Simulation summary

SnO₂ (tin(IV) oxide) [I4/m] / DFT (r2SCAN) / formation energy from the elements -1.76 eV/atom [experimental value: SnO2 (P42/mnm): formation enthalpy -590 kJ/mol]
Cd₂SnPbGe₂P₂As₂ [P1] / r²SCAN+SOC / volume 24.5 Å³ per atom